Computed values

Crystal; Symmetry; System; Functional; Result
In3PAsSb; Pm; -; r²SCAN; "lattice constant a 7.590 Å; lattice constant b 4.375 Å; lattice constant c 10.71 Å"
TaZrC2; -; (010) film, with a thickness of about 9 Å; PBEsol; "lattice constant a 3.204 Å; lattice constant b 6.438 Å; mean distance to the nearest neighbour 2.187 Å; height between the outermost atoms 6.908 Å"